At the DFT-PBE level, NiCoFe2 (No. 63) (constrained to the Fe2CoPd lattice) shows a density of electronic states g(E) within roughly 0.2 eV on either side of the Fermi level of 0.904 states/eV per atom, a DOS spin polarization near EF of -66.25 % and a highest spin moment of any atom of 2.856 μ_B.

At the DFT-PBEsol level, Ru2RhCo (Pmm2) shows a calculated band-gap energy of 0.00 eV.

According to DFT-PBE, InCo2Y2 (No. 127) has an average volume per atom of 20.0 Å³ per atom.

At the DFT-PBEsol level, Al2InP2As (No. 44) (constrained to the GaAl2P2As lattice) (remark: doubtful) shows a low-frequency dielectric constant of 11.5.